First-principles data

LaAsS3 [P21/m] | PBE | average electron effective mass 0.44 mₑ
Co5Pd [R32], -3% uniaxial deformation along [1-100] | PBEsol (remark: doubtful) | strain energy Es 9.460 meV atom⁻¹
ordered In0.25Ga0.25Al0.5N [P3m1], uniaxial strain ∥ [0001]: +3%, transverse dimensions constant | PBE0@PBE | computed minimum direct band gap 2.650 eV
GeSSe, two-dimensional crystal, biaxial in-plane strain ε = +0.8% | PBE (remark: doubtful) | ionization potential 5.9 eV
In2STe2, sheet | r2SCAN (remark: doubtful) | work function Φ 5.8 eV
Zr3GeO8 [P4/mmm] | LDA | softest optical mode frequency at q = 0 (negative if unstable) -365.7 cm-1
CsCl-type CuZr | PBEsol | electronic DOS in a window of about ±0.2 eV centered on the Fermi energy 1.319 states/eV per atom | average vF 3.099 10⁵ m/s | spin polarisation of the electronic states near the Fermi level -3.99 %
Ru5Rh [Pmm2], +3% uniaxial deformation along [100] | PET-OMAD-S (machine-learned potential) | strain energy Es 16.36 meV atom⁻¹ | tension-positive uniaxial stress 12.73 GPa
manganous sulfate [Cmcm] | PBE+U | E_f -2.0 eV per atom [expt.: formation enthalpy -254.6 kcal/mol (298 K, evaluated from literature data)]
Zn2SeTe [P3m1], +1.5% shear strain between [1-100] and [0001] | HSE06@PBE | computed VBM–CBM gap 1.4 eV [expt.: unstrained ZnSe0.5Te0.5 (alloy, F-43m): band gap 2.3 eV]
WAsBr [P3m1] | optB86b-vdW | V/N 20 Å³ per atom
Si2CGe [P3m1], uniaxial strain ∥ [0001]: -3.6%, transverse dimensions constant | r2SCAN (remark: without LO-TO splitting) | ω_max(Γ) 775 cm-1
BaPd2PGe [P4mm] | PET-MAD-S 1.6 (machine-learned potential) | c44 49.88 GPa
AgPNCl [R3m] | rev-vdW-DF2 | V/N 15 Å³ per atom
PtInAl [F-43m] | PBE | electronic DOS in a window of about ±0.2 eV centered on the Fermi energy 0.390 states/eV per atom | average vF 10.74 10⁵ m/s
InGa2Al3P6 [P31m] | PET-MAD-S 1.6 (machine-learned potential) | V/N 21 Å³ per atom